{"formula": "the aqueous cleavage of the Si-O bond of Si(OH)F2-OH by water (helped by H3PO4)", "case": "3 further explicit waters, etchant at 1 mol/L, associative path", "xc": "r2SCAN-D4/SMD//B3LYP-D4", "remark": "this method missed its lab check", "activation free energy at 25 °C (largest rise from the reactants or any earlier minimum) [kJ mol⁻¹]": 31.9, "decadic logarithm of the Eyring–Polanyi rate per bond in s⁻¹ at 25 °C with etchant at 1 mol dm⁻³": 7.2}
{"formula": "H3PO4-induced splitting of Ge(OH)3-OGe(OH)3 (GeO2 model cluster) at its Ge–O bond under aqueous conditions", "case": "1 further explicit water, etchant at 1 mol/L, associative path", "xc": "r2SCAN-D4/SMD//B3LYP-D4", "remark": "this method missed its lab check", "activation free energy at 25 °C (largest rise from the reactants or any earlier minimum) [kJ mol⁻¹]": 36.7, "decadic logarithm of the Eyring–Polanyi rate per bond in s⁻¹ at 25 °C with etchant at 1 mol dm⁻³": 6.4}